| crystal | case | functional | remark | intensity-weighted average harmonic wavenumber [cm-1] |
|---|---|---|---|---|
| (101) surface of α-cristobalite SiO2 with 4.9 Q³ silanols/nm² | band of the Si-O stretch of OH bonded to Si (mixed with the motion of the slab's own bonds; bend of OH bonded to Si; the higher in wavenumber of 2 such; 2 modes per cell) at the reacting site after the step O-HfBr3* + H2O → O-HfBr2(OH)* + HBr (earlier: HfBr4 binds at O-H and loses Br as HBr), 1.6 nm² supercell | PBEsol | such values missed their lab check in r2SCAN+rVV10; the product may have lower forms | 945 |